DFT results

rev-vdW-DF2 predicts that the dissociation of adsorbed CH3C(O)O into adsorbed CH2C(O)O and H on Ru(0001) has a C-H distance in the transition state (breaking bond) of 1.47 Å, a magnitude of the transition state's imaginary frequency (rigid slab) of 871 cm-1, a net Bader charge on the adsorbate in the transition state of -0.79 e and a zero-point correction to the forward barrier of -0.17 eV.
rev-vdW-DF2 predicts that loss of one H atom from adsorbed CH3CH2CH2 to the surface, forming CH3CH2CH* and H*, on Si-terminated MoSi2(112) in the tetragonal phase (remark: the barrier may be too low, as DFT didn't follow the whole path) has a C-H distance in the transition state (breaking bond) of 1.73 Å, a magnitude of the transition state's imaginary frequency (rigid slab) of 741 cm-1, a net Bader charge on the adsorbate in the transition state of -1.07 e and a zero-point correction to the forward barrier of -0.16 eV.
rev-vdW-DF2 predicts that cyclo[CCCH(O)CHCHCH](ads) + O(ads) → cyclo[CCCCH(O)CHCH](ads) + OH(ads) on Mo(321) has a C-H distance in the transition state (breaking bond) of 1.40 Å, a H-O distance in the transition state (forming bond) of 1.23 Å, a magnitude of the transition state's imaginary frequency (rigid slab) of 1338 cm-1, a net Bader charge on the adsorbate in the transition state of -3.29 e and a zero-point correction to the forward barrier of -0.16 eV.
rev-vdW-DF2 gives the reaction Me-amd* → CH3NC(CH3)NCH2* + H* on Rh(111) (Me-amd: N,N'-dimethylacetamidinate) a C-H distance in the transition state (breaking bond) of 1.47 Å, a magnitude of the transition state's imaginary frequency (rigid slab) of 891 cm-1, a net Bader charge on the adsorbate in the transition state of -0.25 e and a zero-point correction to the forward barrier of -0.16 eV.
rev-vdW-DF2 predicts that the reaction Me-amd* → CH3NC(CH3)NCH2* + H* on Ir(111) (Me-amd: N,N'-dimethylacetamidinate) has a C-H distance in the transition state (breaking bond) of 1.41 Å, a magnitude of the transition state's imaginary frequency (rigid slab) of 696 cm-1, a net Bader charge on the adsorbate in the transition state of -0.17 e and a zero-point correction to the forward barrier of -0.15 eV.
rev-vdW-DF2 gives CH3CH2CH3(ads) → CH3CH2CH2(ads) + H(ads) on NiAl(110) with mixed Al/Ni termination a C-H distance in the transition state (breaking bond) of 1.68 Å, a magnitude of the transition state's imaginary frequency (rigid slab) of 953 cm-1, a net Bader charge on the adsorbate in the transition state of -0.26 e and a zero-point correction to the forward barrier of -0.16 eV.